First-principles data

compound; space group; system; theory; remark; result
a-Al2O3/a-InGaZn4O7 stack; -; "added O atom (bonded to 3 In at 2.06 to 2.17 Å; 2.5 Å into the amorphous InGaZn4O7 from the interface) at interstitial O (charge 0; 2.5 Å into the amorphous InGaZn4O7 from the interface) in a stack"; PBEsol ΔSCF on HSE06 geometries; "atoms' shifts narrowly missed their lab check; one small model of the interface; includes a wider rearrangement of the stack; atoms move off their sites"; "O 1s chemical shift from the average binding energy in the bulk-like region of the amorphous InGaZn4O7 in the absence of the defect -0.61 eV; O 1s initial-state shift with respect to the average binding energy in the interior of the amorphous InGaZn4O7 without the defect -0.57 eV; screening contribution to the O 1s binding-energy shift with respect to the average inside the a-InGaZn4O7 without the defect -0.04 eV"
amorphous In-Ga oxide (In:Ga = 1:1); -; O atom (neighbours Ga at 1.83 Å (which has 4 O), Ga at 1.86 Å (5 O), In at 2.16 Å (6 O)), defect-free, quenched sample 6; r²SCAN ΔSCF; "not checked against measurements; a learned potential made the glass"; O 1s core-level binding energy shift relative to the O average in the defect-free film 0.35 eV
tetragonal SrTiO3; I4/mcm, #140; titanium-site cadmium, charge -2, atom: O with 1 Ti at 1.81 Å, 1 Cd at 2.16 Å and 4 Sr at 2.51 to 3.11 Å, 2.2 Å from the defect; PBEsol ΔSCF on r²SCAN geometries; such values missed their lab check; "O 1s XPS chemical shift vs. the equivalent site in the defect-free crystal -0.11 eV; O 1s binding energy minus its site-averaged value in the defect-free lattice -0.11 eV"
B1 MgO; -; magnesium-site niobium, charge +3, atom: O with 1 Nb at 1.99 Å and 5 Mg at 2.18 to 2.29 Å, 2.0 Å from the defect; HSE06 ΔSCF on r²SCAN geometries; such values missed their lab check; O 1s core-level binding energy shift from the defect-free crystal 2.33 eV
amorphous Al2O3 between W(110) electrodes with 6.2 more O per nm²; -; "O atom (bonded to 3 Al at 1.82 to 1.88 Å; 2.8 Å from the defect's centre; 3.3 Å into the amorphous Al2O3 from the electrode's outer plane) at interstitial O (1.3 Å outside the electrode's outer plane) in a stack"; r²SCAN ΔSCF; "atoms' shifts narrowly missed their lab check; one small model of the interface; the stack has a lower, rebuilt form"; O 1s core-level shift relative to the same atom in the defect-free structure -0.19 eV
TiN(111), with a full layer of NH in the places of the next N; -; "O atom (in H2O, which has no bond to the surface; bonded to 2 H; accepting an H bond from N, donating an H bond to O) of reacted H2O2 (split into O (on Ti) and H2O (with no bond to the surface)), coverage 1.08 per nm²"; r²SCAN ΔSCF on r²SCAN+rVV10 geometries; "not checked against measurements; an idealized termination; other products may be lower; a charge-transfer final state, so the main line may lie higher"; "O 1s core-level shift relative to O bonded to H and O in gas-phase H2O2 (adsorbate-free surface's work function added) -5.25 eV; final-state (screening) part of the O 1s shift (relative to O bonded to H and O in gaseous H2O2, after adding the adsorbate-free surface's work function) -1.96 eV"
TiSi2(001) (Strukturbericht C54, clean surface); -; "O atom (bonded to C; one of 2 alike) of intact adsorbed dicobalt hexacarbonyl tert-butylacetylene, coverage 0.64 × 10¹⁴ cm⁻²"; PBEsol ΔSCF on r²SCAN+rVV10 geometries; "not checked against measurements; the thin slab distorts; the surface is metastable, as it has a lower form; partly dissociated, with a bond stretched by over 18%; a charge-transfer final state, so the main line may lie higher"; ΔE_B(O 1s) + Φ(adsorbate-free surface), relative to gaseous Co2(CO)6(HC≡CtBu), O bonded to C -2.89 eV
a-InGaZnO4 cooled at a rate of 3 × 10¹² K/s; -; "O atom (neighbours Zn at 1.89 Å (which has 4 O), Zn at 1.95 Å (5 O), Zn at 2.05 Å (3 O), In at 2.11 Å (4 O); 2.52 Å from the defect) at an O vacancy holding one H (charge +1; as H on metal; the missing O was bonded to 2 In and 2 Zn; nearest metals Zn at 1.9 Å, In at 2.0 Å, Zn at 2.3 Å, In at 2.4 Å and Ga at 3.4 Å)"; LAK ΔSCF on r²SCAN geometries; "not checked against measurements; a learned potential made the glass; without the cell's charged background, about 0.2 eV higher per unit of positive charge"; O 1s core-level binding energy shift relative to the O average in the defect-free film 0.12 eV